First-principles data

According to r2SCAN, a Zn atom (bonded to 4 O; 3.94 Å from the defect) at an O vacancy (charge +2; the missing O was bonded to 1 In, 1 Ga and 2 Zn; nearest metals In at 2.2 Å, Ga at 2.4 Å, Zn at 2.4 Å, Zn at 2.5 Å and In at 3.6 Å) in amorphous InGaZnO4 (cooled at 270 K/ps) (remark: not checked against measurements; a learned potential made the glass; without the cell's charged background, about 0.2 eV higher per unit of positive charge; with the core hole its sign may differ) has an initial-state Zn 1s core-level binding energy shift relative to the Zn average in the defect-free film of 0.27 eV and a defect-induced initial-state shift in the Zn 1s binding energy of the same atom of 0.10 eV.